Computed values

| formula | symmetry | case | method | net spin moment of the cell [μB] | largest spin moment on one atom [μB] |
|---|---|---|---|---|---|
| chalcopyrite MgSiN2 | I-42d | Sb substituting for Mg, 1 in 10 | r2SCAN meta-GGA | 1 | 0.262 |